Computed values

r2SCAN predicts that Ca5Si2N6 in C2/c has an average QTAIM charge of Ca of 1.47 e, an average QTAIM charge of Si of 3.09 e and an average QTAIM charge of N of -2.26 e. r2SCAN predicts that elpasolite Rb₂NaGdF₆ has a ΔE_hull of 23 meV per atom, a cohesive energy of the solid of 4.71 eV atom⁻¹ and a density of 4.37 g/cm³.